First-principles data

HSE12 run on NbSe2Cl2, isolated sheet finished: electron affinity = 3.65 eV
GGA-PBEsol run on ordered GeSe0.5Te0.5, isolated sheet, isotropic in-plane strain of -1.5% (remark: doubtful) finished: electron affinity = 3.55 eV
GGA-PBEsol run on Sb2S3, isolated sheet, uniaxially strained by +1.6% along a shortest lattice vector finished: electron affinity = 4.39 eV
HSE run on GaB3N2P2, isolated sheet, uniaxial strain of +2% in the sheet plane, transverse to the shortest primitive vector, no Poisson relaxation (remark: doubtful) finished: electron affinity = 3.20 eV
HSE06@PBE run on Sb2SeS2, sheet, -1.5% biaxial strain in its plane finished: electron affinity = 3.87 eV
HSE run on HfSn3Se8, sheet finished: electron affinity = 5.67 eV
GGA-PBEsol run on PtO2, isolated sheet (remark: doubtful) finished: electron affinity = 5.17 eV
GGA-PBEsol run on TiSn2Se6, sheet finished: electron affinity = 5.65 eV